Computed values

Li3ScTi4Co2Ni3Ge5 (P1, No. 1); HSE06 hybrid DFT; theoretical bandgap energy 1.22 eV
Lu3GeS2 (Immm, No. 71); r2SCAN meta-GGA; B_0 90 GPa
Ni6CrO8 (Fm-3m, No. 225); r2SCAN+U; atomic volume 9.7 Å³/atom
Hg2SnSe4 (P212121, No. 19); r2SCAN+rVV10; total magnetic moment per atom 0.00 Bohr magnetons per atom
Mg2SnS4 (Cmmm, No. 65); r2SCAN+rVV10; total magnetic moment per atom 0.00 Bohr magnetons per atom
Ca3Bi2Te6 (R-3m, No. 166); r2SCAN+rVV10; atomic volume 33.5 Å³/atom
LaAlN2 (P3121, No. 152); r2SCAN meta-GGA; elastic shear modulus 86 GPa; E 217 GPa
NaAlSi6O(CN2)4N6 (P21); PBE0; theoretical bandgap energy 6.50 eV